formula; symmetry; case; theory; remark; result
CrFeCo2 (100); I-4m2; film thickness 3.5 Å; r2SCAN; -; "density of states N(E) averaged over approximately EF ± 0.2 eV 0.794 states/eV per atom; near-EF spin polarization -23.93 %; largest single-site spin moment (m_max) 3.693 μ_B"
HfAuCuZn; F-43m; -; PBEsol; -; "density of states N(E) averaged over approximately EF ± 0.2 eV 0.353 states/eV per atom; Fermi velocity averaged over the Fermi surface 5.958 10⁵ m/s; GH 26.37 GPa; aggregate Young's modulus Y (VRH) 74.83 GPa; elastic stiffness coefficient c11 164.0 GPa; elastic stiffness coefficient c12 147.9 GPa"
Ti2TaRh3 (110); P4/mmm; film thickness 6.2 Å; BEEF-vdW; -; density of states N(E) averaged over approximately EF ± 0.2 eV 0.849 states/eV per atom
Zr3RuFe2 (101); P4/mmm; film thickness 6.0 Å; HISS; -; "density of states N(E) averaged over approximately EF ± 0.2 eV 0.360 states/eV per atom; near-EF spin polarization -16.80 %; largest single-site spin moment (m_max) 2.804 μ_B"
TiSbSe4; C2/m; two-dimensional crystal, 1 ML; rVV10; -; density of states N(E) averaged over approximately EF ± 0.2 eV 0.484 states/eV per atom
Ti2Ga3 (110); P4/m; film thickness 13.2 Å; PBEsol; -; density of states N(E) averaged over approximately EF ± 0.2 eV 0.740 states/eV per atom
YPt4Ge; -; film with its surfaces parallel to the (001) planes, thickness ≈ 14 Å, indices referred to the ordered cell, La substituted for the outermost Y; PBEsol; -; density of states N(E) averaged over approximately EF ± 0.2 eV 0.397 states/eV per atom
NbSn2 (001); I4/mmm; film thickness 9.3 Å; PBEsol; -; density of states N(E) averaged over approximately EF ± 0.2 eV 0.615 states/eV per atom
Nb3W2Mo; P4mm; -; optB88-vdW; -; density of states N(E) averaged over approximately EF ± 0.2 eV 0.597 states/eV per atom
IrCo8 (001); I4/mmm; film thickness 3.5 Å; PBEsol; doubtful; "density of states N(E) averaged over approximately EF ± 0.2 eV 1.421 states/eV per atom; near-EF spin polarization -50.71 %"
Zr4GaPN2 (11-20); P-6m2; film thickness 5.0 Å; LDA; -; density of states N(E) averaged over approximately EF ± 0.2 eV 0.434 states/eV per atom
Y3Ni2AuIn3 (10-10); P-62m; film thickness 6.5 Å; vdW-DF2; doubtful; density of states N(E) averaged over approximately EF ± 0.2 eV 0.993 states/eV per atom
Sr2Ag2NiO2Se2 (100); I4/mmm; film thickness 5.9 Å; PBEsol; -; "density of states N(E) averaged over approximately EF ± 0.2 eV 0.496 states/eV per atom; near-EF spin polarization -53.86 %; largest single-site spin moment (m_max) 0.884 μ_B"
TaRu2 (001); I41/amd; film thickness 6.0 Å; BEEF-vdW; -; density of states N(E) averaged over approximately EF ± 0.2 eV 1.046 states/eV per atom
YCoRuGe2 (100); I-4m2; film thickness 4.0 Å; r2SCAN; -; "density of states N(E) averaged over approximately EF ± 0.2 eV 0.460 states/eV per atom; near-EF spin polarization -34.45 %"
Y2RhSi2; C2/m; -; r2SCAN+D3(BJ); -; density of states N(E) averaged over approximately EF ± 0.2 eV 0.599 states/eV per atom